At the DFT (PBEsol) level, nitrogen on the carbon site (N_{C}) (next to 3 Hf and 3 W) in C₃HfNbW in P3m1, trigonal (doped with 8.33% nitrogen) shows a density of states within about 0.4 eV of the Fermi level of 0.322 states/eV per atom.